Computed values

DFT (PBEsol) predicts that the C atom occupying a grain-boundary interstice in hcp Ru, asymmetric 64° boundary, (8 -9 1 12)/(3 2 -5 -18) (ML-potential energy ranking 2 of 106 (1 = lowest energy), solute loading 0.8 atoms per nm²) (remark: not checked against measurements) has a segregation energy relative to the most stable bulk Ru site (negative = bound) of -1.57 eV.